First-principles data

Q: What does r2SCAN+rVV10 give for BMe3 adsorbed on α-cristobalite SiO2(101) with 2.4 OSiMe3 and 2.4 OH per nm² (0.61 intact molecules per nm²) (remark: one of several forms of this termination)?
A: The surface preparation energy (distortion to the adsorption geometry) is 0.01 eV, the adsorbate distortion energy is 0.00 eV, the adsorbate-surface interaction energy E_int at the adsorbed geometry is -0.44 eV and the ΔEc,nl on adsorption (nonlocal dispersion term) is -0.32 eV.

Task: estimate the r2SCAN+rVV10 result for BH3 adsorbate on a clean TiSi2(001) substrate (C54 phase) (0.64 intact molecules per nm²) (remark: the thin slab distorts; the surface is metastable, as it has a lower form; a bond of the surface opens).
Answer: surface preparation energy (distortion to the adsorption geometry) 0.41 eV, adsorbate distortion energy 1.22 eV, adsorbate-surface interaction energy E_int at the adsorbed geometry -3.92 eV, ΔEc,nl on adsorption (nonlocal dispersion term) -0.11 eV, ΔZPE of adsorption 0.08 eV and highest harmonic wavenumber of the adsorbate 2502 cm^-1

Q: What does r2SCAN+rVV10 give for AlMe3 adsorbed on hydroxylated bixbyite In2O3(111), with 3.4 bridging OH per nm² (0.56 intact molecules per nm²) (remark: at best metastable, as a reacted form is lower in r2SCAN+rVV10)?
A: The surface preparation energy (distortion to the adsorption geometry) is 0.34 eV, the adsorbate distortion energy is 0.86 eV, the adsorbate-surface interaction energy E_int at the adsorbed geometry is -3.39 eV and the ΔEc,nl on adsorption (nonlocal dispersion term) is -0.44 eV.

Q: What does r2SCAN+rVV10 give for CF3 on clean Cu(111) (1.14 intact molecules per nm²)?
A: The surface preparation energy (distortion to the adsorption geometry) is 0.03 eV, the adsorbate distortion energy is 0.38 eV, the adsorbate-surface interaction energy E_int at the adsorbed geometry is -2.07 eV, the ΔEc,nl on adsorption (nonlocal dispersion term) is -0.23 eV, the ΔZPE of adsorption is 0.00 eV and the highest harmonic wavenumber of the adsorbate is 1027 cm^-1.

Q: What does r2SCAN+rVV10 give for CF2 on unpassivated TiN(100) (0.86 intact molecules per nm²)?
A: The surface preparation energy (distortion to the adsorption geometry) is 0.50 eV, the adsorbate distortion energy is 0.72 eV, the adsorbate-surface interaction energy E_int at the adsorbed geometry is -3.63 eV, the ΔEc,nl on adsorption (nonlocal dispersion term) is -0.22 eV, the ΔZPE of adsorption is 0.07 eV and the highest harmonic wavenumber of the adsorbate is 1062 cm^-1.

Q: What does r2SCAN+rVV10 give for ZrCl4 on the 2×1 reconstructed Si(100) surface terminated by one H per dimer atom (0.85 intact molecules per nm²)?
A: The surface preparation energy (distortion to the adsorption geometry) is 0.03 eV, the adsorbate distortion energy is 0.09 eV, the adsorbate-surface interaction energy E_int at the adsorbed geometry is -0.59 eV, the ΔEc,nl on adsorption (nonlocal dispersion term) is -0.35 eV, the ΔZPE of adsorption is 0.01 eV and the highest harmonic wavenumber of the adsorbate is 412 cm^-1.

Q: What does r2SCAN+rVV10 give for TiF4 on am-HfO2 with a surface OH concentration of 6.7×10¹⁴ cm⁻² (0.84 intact molecules per nm²) (remark: partly dissociated, with a bond stretched by over 18%; one small patch, and a learned potential made the glass; a bond of the surface opens)?
A: The surface preparation energy (distortion to the adsorption geometry) is 2.90 eV, the adsorbate distortion energy is 2.76 eV, the adsorbate-surface interaction energy E_int at the adsorbed geometry is -8.18 eV, the ΔEc,nl on adsorption (nonlocal dispersion term) is -0.36 eV, the ΔZPE of adsorption is 0.04 eV and the highest harmonic wavenumber of the adsorbate is 716 cm^-1.

Task: estimate the r2SCAN+rVV10 result for PH3 adsorbed on bare Ge(100), with buckled dimers (p(2×2)) (coverage 0.78 per nm², intact).
Answer: surface preparation energy (distortion to the adsorption geometry) 0.11 eV, adsorbate distortion energy 0.12 eV, adsorbate-surface interaction energy E_int at the adsorbed geometry -1.27 eV, ΔEc,nl on adsorption (nonlocal dispersion term) -0.17 eV, ΔZPE of adsorption 0.08 eV and highest harmonic wavenumber of the adsorbate 2455 cm^-1

Task: estimate the r2SCAN+rVV10 result for H2S adsorbed on graphite(0001) (0.77 intact molecules per nm²).
Answer: surface preparation energy (distortion to the adsorption geometry) 0.00 eV, adsorbate distortion energy 0.00 eV, adsorbate-surface interaction energy E_int at the adsorbed geometry -0.19 eV, ΔEc,nl on adsorption (nonlocal dispersion term) -0.12 eV, ΔZPE of adsorption 0.03 eV and highest harmonic wavenumber of the adsorbate 2701 cm^-1

Task: estimate the r2SCAN+rVV10 result for adsorbed H2S on a hydroxylated α-Al2O3(0001) slab with 5.1 terminal OH and 5.1 bridging OH per square nanometre (0.73 intact molecules per nm²).
Answer: surface preparation energy (distortion to the adsorption geometry) 0.32 eV, adsorbate distortion energy 0.01 eV, adsorbate-surface interaction energy E_int at the adsorbed geometry -0.83 eV, ΔEc,nl on adsorption (nonlocal dispersion term) -0.18 eV, ΔZPE of adsorption 0.08 eV and highest harmonic wavenumber of the adsorbate 2567 cm^-1

Q: What does r2SCAN+rVV10 give for NH3 on p(2×2)-O/Ir(111), 0.25 ML O in fcc hollows (0.98 intact molecules per nm²)?
A: The surface preparation energy (distortion to the adsorption geometry) is 0.09 eV, the adsorbate distortion energy is 0.01 eV, the adsorbate-surface interaction energy E_int at the adsorbed geometry is -1.84 eV, the ΔEc,nl on adsorption (nonlocal dispersion term) is -0.22 eV, the ΔZPE of adsorption is 0.15 eV and the highest harmonic wavenumber of the adsorbate is 3517 cm^-1.

Task: estimate the r2SCAN+rVV10 result for SiCl4 on 4H-SiC(000-1) terminated by one H atom per surface C atom (1.02 intact molecules per nm²).
Answer: surface preparation energy (distortion to the adsorption geometry) 0.00 eV, adsorbate distortion energy 0.00 eV, adsorbate-surface interaction energy E_int at the adsorbed geometry -0.34 eV, ΔEc,nl on adsorption (nonlocal dispersion term) -0.28 eV, ΔZPE of adsorption 0.01 eV and highest harmonic wavenumber of the adsorbate 616 cm^-1

Task: estimate the r2SCAN+rVV10 result for SiMe2Cl2 adsorbed on bare anatase TiO2(101) (0.86 intact molecules per nm²) (remark: at best metastable, as a reacted form is lower in r2SCAN+rVV10).
Answer: surface preparation energy (distortion to the adsorption geometry) 0.06 eV, adsorbate distortion energy 0.03 eV, adsorbate-surface interaction energy E_int at the adsorbed geometry -0.94 eV and ΔEc,nl on adsorption (nonlocal dispersion term) -0.40 eV

Q: What does r2SCAN+rVV10 give for EtOH adsorbed on Co(0001), with a full layer of H in fcc hollows (1.19 intact molecules per nm²)?
A: The surface preparation energy (distortion to the adsorption geometry) is 0.01 eV, the adsorbate distortion energy is 0.00 eV, the adsorbate-surface interaction energy E_int at the adsorbed geometry is -0.35 eV and the ΔEc,nl on adsorption (nonlocal dispersion term) is -0.23 eV.

Task: estimate the r2SCAN+rVV10 result for AlCl3 on β-Si3N4(0001) with 6.0 H atoms bonded to surface Si and 6.0 NH groups per nm² (0.67 intact molecules per nm²).
Answer: surface preparation energy (distortion to the adsorption geometry) 0.53 eV, adsorbate distortion energy 0.74 eV, adsorbate-surface interaction energy E_int at the adsorbed geometry -2.86 eV, ΔEc,nl on adsorption (nonlocal dispersion term) -0.33 eV, ΔZPE of adsorption 0.03 eV and highest harmonic wavenumber of the adsorbate 521 cm^-1

Task: estimate the r2SCAN+rVV10 result for HCl on unpassivated InP(110) (0.68 intact molecules per nm²) (remark: at best metastable, as a reacted form is lower in r2SCAN+rVV10).
Answer: surface preparation energy (distortion to the adsorption geometry) 0.01 eV, adsorbate distortion energy 0.00 eV, adsorbate-surface interaction energy E_int at the adsorbed geometry -0.38 eV, ΔEc,nl on adsorption (nonlocal dispersion term) -0.12 eV, ΔZPE of adsorption 0.03 eV and highest harmonic wavenumber of the adsorbate 2888 cm^-1

Task: estimate the r2SCAN+rVV10 result for GeH4 on unpassivated MgO(100) (0.71 intact molecules per nm²).
Answer: surface preparation energy (distortion to the adsorption geometry) 0.00 eV, adsorbate distortion energy 0.00 eV, adsorbate-surface interaction energy E_int at the adsorbed geometry -0.30 eV, ΔEc,nl on adsorption (nonlocal dispersion term) -0.15 eV, ΔZPE of adsorption 0.04 eV and highest harmonic wavenumber of the adsorbate 2164 cm^-1

Task: estimate the r2SCAN+rVV10 result for HNMe2 adsorbed on Ru(0001), with a quarter layer of O in hcp hollows (2×2) (coverage 0.99 per nm², intact).
Answer: surface preparation energy (distortion to the adsorption geometry) 0.09 eV, adsorbate distortion energy 0.06 eV, adsorbate-surface interaction energy E_int at the adsorbed geometry -1.82 eV and ΔEc,nl on adsorption (nonlocal dispersion term) -0.42 eV

Task: estimate the r2SCAN+rVV10 result for WF6 at bare θ-TaN(0001) with Ta termination (1.12 intact molecules per nm²) (remark: the surface is metastable, as it has a lower form; at best metastable, as a reacted form is lower in r2SCAN+rVV10).
Answer: surface preparation energy (distortion to the adsorption geometry) 0.29 eV, adsorbate distortion energy 3.49 eV, adsorbate-surface interaction energy E_int at the adsorbed geometry -6.78 eV and ΔEc,nl on adsorption (nonlocal dispersion term) -0.50 eV

Q: What does r2SCAN+rVV10 give for benzotriazole adsorbed on hydroxylated monoclinic ZrO2(-111), with 4.5 bridging OH per nm² (coverage 0.75 per nm², intact) (remark: at best metastable, as a reacted form is lower in r2SCAN+rVV10; a bond of the surface opens)?
A: The surface preparation energy (distortion to the adsorption geometry) is 0.51 eV, the adsorbate distortion energy is 0.22 eV, the adsorbate-surface interaction energy E_int at the adsorbed geometry is -2.19 eV and the ΔEc,nl on adsorption (nonlocal dispersion term) is -0.26 eV.

Task: estimate the r2SCAN+rVV10 result for chlorine atom adsorbed on the clean (10-10) facet of AlN (θ = 1.08 nm⁻²).
Answer: surface preparation energy (distortion to the adsorption geometry) 0.87 eV, adsorbate-surface interaction energy E_int at the adsorbed geometry -4.14 eV, ΔEc,nl on adsorption (nonlocal dispersion term) -0.11 eV, ΔZPE of adsorption 0.03 eV and highest harmonic wavenumber of the adsorbate 534 cm^-1

Q: What does r2SCAN+rVV10 give for InMe3 adsorbed on bare NiSi(010), in the setting Pnma, whose b is the shortest axis (coverage 0.89 per nm², intact) (remark: partly dissociated, with a bond stretched by over 18%; the thin slab distorts; the surface is metastable, as it has a lower form; at best metastable, as a reacted form is lower in r2SCAN+rVV10)?
A: The surface preparation energy (distortion to the adsorption geometry) is 0.30 eV, the adsorbate distortion energy is 1.79 eV, the adsorbate-surface interaction energy E_int at the adsorbed geometry is -3.66 eV and the ΔEc,nl on adsorption (nonlocal dispersion term) is -0.49 eV.

Task: estimate the r2SCAN+rVV10 result for oxygen atom adsorbed on the clean (10-10) facet of GaN (θ = 1.01 nm⁻²).
Answer: surface preparation energy (distortion to the adsorption geometry) 0.47 eV, adsorbate-surface interaction energy E_int at the adsorbed geometry -3.75 eV, ΔEc,nl on adsorption (nonlocal dispersion term) -0.08 eV, ΔZPE of adsorption 0.08 eV and highest harmonic wavenumber of the adsorbate 870 cm^-1

Q: What does r2SCAN+rVV10 give for GaEt3 adsorbed on a free monolayer of WSe2 (0.66 intact molecules per nm²)?
A: The surface preparation energy (distortion to the adsorption geometry) is 0.00 eV, the adsorbate distortion energy is 0.02 eV, the adsorbate-surface interaction energy E_int at the adsorbed geometry is -0.74 eV and the ΔEc,nl on adsorption (nonlocal dispersion term) is -0.51 eV.

Q: What does r2SCAN+rVV10 give for H2O2 on unpassivated NiAl(110) (1.08 intact molecules per nm²) (remark: at best metastable, as a reacted form is lower in r2SCAN+rVV10)?
A: The surface preparation energy (distortion to the adsorption geometry) is 0.04 eV, the adsorbate distortion energy is 0.04 eV, the adsorbate-surface interaction energy E_int at the adsorbed geometry is -0.84 eV, the ΔEc,nl on adsorption (nonlocal dispersion term) is -0.16 eV, the ΔZPE of adsorption is 0.01 eV and the highest harmonic wavenumber of the adsorbate is 3555 cm^-1.

Q: What does r2SCAN+rVV10 give for H2O adsorbed on hydroxylated wurtzite ZnO(10-10), with 3.0 terminal OH, 3.0 bridging OH and 3.0 H2O per nm² (coverage 0.75 per nm², intact)?
A: The surface preparation energy (distortion to the adsorption geometry) is 0.45 eV, the adsorbate distortion energy is 0.04 eV, the adsorbate-surface interaction energy E_int at the adsorbed geometry is -1.15 eV, the ΔEc,nl on adsorption (nonlocal dispersion term) is -0.11 eV, the ΔZPE of adsorption is 0.11 eV and the highest harmonic wavenumber of the adsorbate is 3768 cm^-1.

Task: estimate the r2SCAN+rVV10 result for CF2 on θ = 0.5 ML O (threefold hollows, 2×1) on Mo(110) (0.89 intact molecules per nm²).
Answer: surface preparation energy (distortion to the adsorption geometry) 0.18 eV, adsorbate distortion energy 0.29 eV, adsorbate-surface interaction energy E_int at the adsorbed geometry -2.83 eV, ΔEc,nl on adsorption (nonlocal dispersion term) -0.27 eV, ΔZPE of adsorption 0.06 eV and highest harmonic wavenumber of the adsorbate 1086 cm^-1

Q: What does r2SCAN+rVV10 give for C2H5SH adsorbed on the clean RuAl(110) surface (1.00 intact molecules per nm²) (remark: at best metastable, as a reacted form is lower in r2SCAN+rVV10)?
A: The surface preparation energy (distortion to the adsorption geometry) is 0.21 eV, the adsorbate distortion energy is 0.03 eV, the adsorbate-surface interaction energy E_int at the adsorbed geometry is -2.09 eV and the ΔEc,nl on adsorption (nonlocal dispersion term) is -0.35 eV.